Calculated properties

Q: What does r²SCAN+D3(BJ) give for HfZrTiSe6 (P312, No. 149) (+0.5% (0001) biaxial strain)?
A: The V/N is 24.4 Å³ per atom.

Q: What does r2SCAN give for Sc3VO6 (R3, No. 146)?
A: The V/N is 11.3 Å³ per atom.

Task: estimate the SevenNet-0 (machine-learned potential) result for Ac2OH4 (R-3m).
Answer: ΔEf -1.20 eV per atom

Task: estimate the PBEsol result for GdPdGa (P-62m, No. 189).
Answer: density of electronic states g(E) within roughly 0.2 eV on either side of the Fermi level 0.721 states/eV per atom, spin polarisation in the vicinity of the Fermi level -4.89 % and maximum local spin moment 6.990 μB

Q: What does SCAN give for L12 NbCo3 (-1.6% uniaxial deformation along [001])?
A: The density of electronic states g(E) within roughly 0.2 eV on either side of the Fermi level is 0.693 states/eV per atom and the average electron speed at the Fermi level is 3.063 10⁵ m/s.

Task: estimate the PBEsol result for Sr2CaLaNi8 (R3m, No. 160).
Answer: V/N 15.7 Å³ per atom

Q: What does r²SCAN+rVV10 give for Ta2Sn3S6Se4 (P3m1)?
A: The V/N is 22.8 Å³ per atom.

Task: estimate the SevenNet-0 (machine-learned potential) result for La2Ni4CuSi3 (P-4m2, No. 115).
Answer: G_Hill 27.35 GPa, modulus of elasticity (Hill average) 76.03 GPa, elastic stiffness constant C11 155.8 GPa, elastic stiffness constant C12 78.22 GPa, elastic stiffness constant C13 106.2 GPa and elastic stiffness constant C33 144.2 GPa

Task: estimate the PET-OMat-S (machine-learned potential) result for Ti4Al (I4/mmm, No. 139).
Answer: ΔEf -0.15 eV per atom

Q: What does HSE06 give for NbPd6Cu (Amm2) (+3% biaxial strain in the (010) plane)?
A: The calculated energy gap is 0.00 eV.

Task: estimate the MACE-MPA-0 (machine-learned potential) result for RuAl2 (I4/mmm, No. 139) (+1% uniaxial deformation along [001]).
Answer: E_strain 1.078 meV atom⁻¹ and uniaxial tensile stress (negative in compression) 2.482 GPa

Task: estimate the PBEsol+SOC result for Ni3Au (P63/mmc).
Answer: density of electronic states g(E) within roughly 0.2 eV on either side of the Fermi level 1.825 states/eV per atom, maximum local spin moment 0.502 μB and largest magnitude of the atomic orbital moment μL 0.034 μB